compound; symmetry; theory; speed of sound (shear waves, polycrystal) [km s⁻¹]; elastic Debye temperature θD [K]
In₂Ag₃LiBa₂Ge₂; Pmm2, orthorhombic; PET-OMat-S (machine-learned potential); 1.441; 163.6
Rh₃CoMg₂Ca₄; C2, monoclinic; MACE-MPA-0 (machine-learned potential); 2.378; 281.9
GaIn₃Hf₈C₄; Imm2, orthorhombic; PET-OMat-S (machine-learned potential); 2.782; 353.4
TiZrLi₄O₆; C2, monoclinic; SevenNet-l3i5 (machine-learned potential); 3.970; 617.1
IrPdV₁₄; Pm-3m, cubic; MACE-MPA-0 (machine-learned potential); 2.740; 385.6
CoFe₂B₂; P4/mbm, tetragonal; PBEsol; 4.071; 669.2
Ni₂CoPtGe₄; Pm, monoclinic; PET-OMat-S (machine-learned potential); 2.311; 317.5
Nb₃KRb₂O₉; P3m1, trigonal; PBEsol; 2.621; 371.2
Cu₂Au₂Cs₄TeSe₂S; P1, triclinic; PET-OMAD-S (machine-learned potential); 1.103; 109.9
Au₃ZnPt₄; Fmm2, orthorhombic; r2SCAN; 1.431; 192.0
Mn₂LiNaCl₆; R3, rhombohedral; SevenNet-0 (machine-learned potential); 1.907; 224.5
Na₄K₃CsSe₂Te₂; I4mm, tetragonal; PET-OMat-S (machine-learned potential); 1.743; 177.9
CrPdAu2; P4/mmm; PBEsol; 1.898; 254.5
Mn2MoWPt2Ni2; Fmmm; PET-OMat-S (machine-learned potential); 2.736; 381.7
Ga₄In₃ScO₁₂; C2/m, monoclinic; MACE-MPA-0 (machine-learned potential); 3.424; 500.1
CaMgB8; Pmn21; MACE-MPA-0 (machine-learned potential); 5.951; 934.2
AlGa₃SeTe₅; Cm, monoclinic; PBEsol; 1.800; 191.2
Ga₂RuFe₃; P1, triclinic; PET-OMat-S (machine-learned potential); 2.341; 332.7
Cu₄Au₅Pd; Cmmm, orthorhombic; r2SCAN; 1.633; 223.3
SnLi₄SiS₆; P1, triclinic; SevenNet-0 (machine-learned potential); 2.275; 272.5
Ni₅PdCo₂; R3m, rhombohedral; PBEsol; 3.301; 492.8
Na₄Rb₂AsP; Pmm2, orthorhombic; PET-MAD-S 1.6 (machine-learned potential); 2.003; 212.5
AgRb₂Cl₇; C2/m, monoclinic; PBEsol; 1.240; 134.4
ordered GaP₀.₈As₀.₂; I-4m2, tetragonal; PBEsol; 3.399; 409.6